| Crystal | Symmetry | Case | Method | Remark | Result |
|---|---|---|---|---|---|
| V2WSi6 | C222 | -2% uniaxial strain along [001] | r2SCAN+SOC | doubtful | energy relative to the unstrained cell 7.018 meV/atom |
| B20 RuGe | P213 | +1.5% uniaxial strain along [001], other dimensions held | DFT-LDA | - | energy relative to the unstrained cell 2.569 meV/atom; uniaxial stress, positive in tension 3.930 GPa |
| C2 K1 O2 Rb1 | Cmcm | +3% uniaxial deformation along [010] | DFT (PBEsol) | - | energy relative to the unstrained cell 3.264 meV/atom; uniaxial stress, positive in tension 2.067 GPa |
| Al3 Cu1 Ti2 W10 | Fmm2 | ε_biax = +4.5% in the (001) plane | EAM (force field) | - | energy relative to the unstrained cell 96.44 meV/atom; mean in-plane stress, positive in tension 19.57 GPa |